Pt(CO)2(NH3)⁺ → NH3⁺ + Pt(CO)2 (gas phase) by ωB97M-V//ωB97X-D3(BJ) (remark: not checked against measurements) -> dissociation energy at 0 K 3.27 eV
SiHOCH(CH2N(CH3)2)(CH3) on the Ni-terminated δ-Ni2Si(100) surface (b < a < c) by rev-vdW-DF2 (remark: this method missed its lab check) -> formation energy (against CH4(g), NH3(g), H2O(g), SiH4(g) and H2(g)) 1.53 eV
clean Cu(111) surface, C atom (bonded to 3 F, and to Cu of the surface) of intact adsorbed CF3, adsorbed at an areal density of 1.14/nm² by r2SCAN ΔSCF on r2SCAN+rVV10 geometries (remark: not checked against measurements) -> core-level C 1s binding-energy shift (relative to C bonded to 4 H in gaseous CH4, after adding the adsorbate-free surface's work function) 3.06 eV, initial-state part of the C 1s shift (relative to C bonded to 4 H in gaseous CH4, after adding the adsorbate-free surface's work function) 6.52 eV, final-state (screening) part of the C 1s shift (relative to C bonded to 4 H in gaseous CH4, after adding the adsorbate-free surface's work function) -3.46 eV
silicon (100)-(2×1) with a single chlorine on each dimer atom, after 1.7 Cl per nm² are replaced by fluorine, periodic surface cell, 1.18 nm² in area by r2SCAN+rVV10 -> mean Bader charge before the modification (surface Si bonded to 1 F of the added atoms) 0.74 e, mean Bader charge after the modification (surface Si bonded to 1 F of the added atoms) 0.90 e, mean length of the intact back bonds to Si before the modification (surface Si bonded to 1 F of the added atoms) 2.377 Å, mean length of the intact back bonds to Si after the modification (surface Si bonded to 1 F of the added atoms) 2.376 Å
bixbyite indium(III) oxide (space group Ia-3, no. 206), vacancy–zinc defect pair (V_In–Zn_In), charge state -1, total spin 1/2, In sites with CN = 6 (avg. In–O 2.18 Å) and CN = 6 (avg. 2.19 Å), point group ≈ C1 by HSE -> net spin on all the In atoms 0.00 electrons, net spin on all the O atoms 1.00 electrons, net spin on all the Zn atoms 0.00 electrons
a-HfO2 on monolayer WS2, model's 22 Hf atoms bonded to seven O in the amorphous HfO2 in a stack by PBEsol on HSE06+D3(BJ) geometries (remark: atoms' shifts narrowly missed their lab check; one small model of the interface; the frozen core made Hf's shifts 21% too large in test molecules) -> mean initial-state Hf 4f binding-energy shift (relative to the mean line inside the amorphous HfO2) 0.05 eV, lowest initial-state Hf 4f binding-energy shift (relative to the mean line inside the amorphous HfO2) -0.46 eV, highest initial-state Hf 4f binding-energy shift (relative to the mean line inside the amorphous HfO2) 0.49 eV
amorphous InGaZnO4 (cooled at 270 K/ps), O atom (neighbours Zn at 1.89 Å (which has 4 O), Zn at 1.95 Å (5 O), In at 2.02 Å (5 O); 3.09 Å from the defect) at an O vacancy (charge +2; the missing O was bonded to 1 In, 1 Ga and 2 Zn; nearest metals In at 2.4 Å, Zn at 2.4 Å, Ga at 2.6 Å, Zn at 3.0 Å and Zn at 3.2 Å), 1 eV broadening, energy scale calibrated to ZnO's measured peak by r2SCAN with half a core hole (remark: not checked against measurements; a learned potential made the glass) -> peak cross-section of the O K-edge absorption (1st of 3 peaks) 0.88 Mb, peak cross-section of the O K-edge absorption (2nd of 3 peaks) 0.74 Mb, peak cross-section of the O K-edge absorption (3rd of 3 peaks) 0.88 Mb
tetragonal (P42/nmc) Hf0.5Zr0.5O2 with Gd on 6.25% of the cation sites and compensating vacancies on 1.56% of the O sites, clamped to the polar phase's (111) plane at -1% biaxial strain, in its own lowest orientation, one quasi-random Hf15Zr15Gd2O63 cell by r2SCAN+rVV10 -> volume per cation site 33.57 Å³, mean in-plane stress (positive if tensile) -0.9 GPa
regular O atom (as a self-trapping site) near the interface of amorphous HfO2 on amorphous In3GaZn2O8, 6.2 Å from interface 2 in a-HfO2, coordinated by 2 Hf by HSE (remark: one site in one model) -> net spin moment (charge state 0) 0.00 μB
VN(110)/wz-AlN(0001)/VN(110) stack in short circuit, 8 cation layers, mismatch taken up by straining the rock-salt VN, abrupt interfaces, no domain walls by HSE06 band edges on the r2SCAN+rVV10 line-up (remark: this method missed its lab check; the electrode is strained by up to 7.3%; an electrode reconstructed) -> electron barrier (interface that the polarization points away from) 3.12 eV, electron barrier (interface that the polarization points toward) 2.61 eV, hole barrier (interface that the polarization points away from) 2.53 eV, hole barrier (interface that the polarization points toward) 3.05 eV
SiHOC(CH3)(CHC(CH3)(O)) adsorbed on the Rh (111) facet by r2SCAN+rVV10//rev-vdW-DF2 (remark: the same calculation in rev-vdW-DF2 missed its lab check; the slab's lower magnetic state isn't used) -> formation energy (against CH4(g), H2O(g), SiH4(g) and H2(g)) 2.10 eV
Si–Br bond-breaking reaction in water between HF and the Si(SiH3)3–Br cluster model of halogen-etched Si, 1 further explicit water, etchant at 1 mol/L, associative path by ωB97M-V/C-PCM//B3LYP-D4 (remark: this method missed its lab check; rough, as its top isn't a saddle) -> Gibbs energy barrier at 25 °C (largest rise from the reactants or any minimum reached first) 88.8 kJ/mol, log10 of the Eyring rate per bond in s⁻¹ (25 °C, 1 mol/L of etchant) -2.8
amorphous In-Zn oxide (In:Zn = 1:5), O atom (neighbours Zn at 1.97 Å (which has 3 O), Zn at 1.97 Å (4 O), Zn at 1.98 Å (4 O), In at 2.13 Å (5 O); 3.66 Å from the defect) at an O vacancy holding one H (charge +1; as H on metal; the missing O was bonded to 1 In and 3 Zn; nearest metals Zn at 1.9 Å, Zn at 2.0 Å, In at 2.4 Å, Zn at 2.8 Å and Zn at 3.1 Å) by r²SCAN (remark: not checked against measurements; a learned potential made the glass; without the cell's charged background, about 0.2 eV higher per unit of positive charge; with the core hole its sign may differ) -> initial-state O 1s binding-energy shift (relative to its element's mean in the defect-free film) 0.65 eV, initial-state O 1s binding-energy shift (relative to the same atom without the defect) 0.41 eV
TiN(111), with a full layer of F in the places of the next N, reaction F* + aniline → NHPh* + HF, 0.93 nm² cell, gas at 10 Pa by transition-state theory on optB88-vdW//r2SCAN+rVV10 (remark: r2SCAN+rVV10 missed its lab check on sticking probabilities) -> log10 of the net rate per site in s⁻¹, ignoring competing reactions (150 °C) -23.1, log10 of the net rate per site in s⁻¹, ignoring competing reactions (250 °C) -18.9, log10 of the net rate per site in s⁻¹, ignoring competing reactions (350 °C) -16.0, log10 of the net rate per site in s⁻¹, ignoring competing reactions (450 °C) -13.9
TiSi (titanium monosilicide) (space group Pnma, no. 62), O bound to the Ti vacancy, O with 1 Si and 2 Ti neighbors, including Ti vacancy formation, chemical potentials from gaseous O2 for O and the pure element for Ti by RPBE on rescaled r2SCAN geometries (remark: not checked against measurements) -> solution energy (without zero-point energy) 1.30 eV, solution energy (with zero-point energy from r2SCAN) 1.32 eV
a-Al2O3 with an OH site density of 7.2 sites/nm², reaction [C2H3O2]* + Mo(cht)(CO)3 → [C2H3O2]Mo(cht)(CO)2* + CO (Mo(cht)(CO)3 = tricarbonyl(cycloheptatriene)molybdenum) at a full inhibitor layer of acetic acid (bound by AcOH + OH* → C2H3O2* + H2O; 5.4 per nm²), less one molecule per cell,, at a gas pressure of 10 Pa, in a 1.11 nm² simulation cell by transition-state theory on r2SCAN+rVV10 (remark: not checked against measurements; from a constrained structure, not a true saddle; one patch of a glass that a learned potential made; the reference layer relaxed to a lower form; the slab has a lower form; with estimated vibrations) -> log10 of the net rate per site in s⁻¹, ignoring competing reactions (150 °C) -13.6, log10 of the net rate per site in s⁻¹, ignoring competing reactions (250 °C) -11.4, log10 of the net rate per site in s⁻¹, ignoring competing reactions (350 °C) -9.9